tetragonal TaFe2Pt [I-4m2], (100) surface, 7.4 Å thick film
functional: HSEsol
calculated band gap: 0.00 eV

monoclinic Ba2ThCu2Se5 [C2/m]
functional: HSE
calculated band gap: 1.57 eV

RbAlS2 [Ama2]
functional: HSE
calculated band gap: 4.18 eV

tetragonal Tl2SeBr6 [I4/m], (101) surface, 5.9 Å thick film
functional: HSE
calculated band gap: 2.89 eV